{"formula": "first transition state in the aqueous cleavage of the Si-O bond of Si(OH)3-OSiH3 (a cluster model of SiO2) by acid hydrolysis with H3O⁺", "case": "no further explicit waters, etchant at 1 mol/L, associative path; at this point: Si-O forms", "xc": "B3LYP-D4/C-PCM", "Si–O(leaving group) distance [Å]": 1.752, "imaginary frequency (absolute value) [1/cm]": 71, "interatomic distance r(Si-O) for the developing bond [Å]": 2.937, "bond angle between the attacking and departing groups [°]": 165}
{"formula": "gas-phase dissociative electron attachment e⁻ + Te(OMe)2 → Te(OMe)⁻ + OCH3", "xc": "PBE0-D3(BJ)//ωB97X-D3(BJ)", "remark": "not checked against measurements", "thermodynamic energy threshold E_thr at 0 K [eV]": 0.36}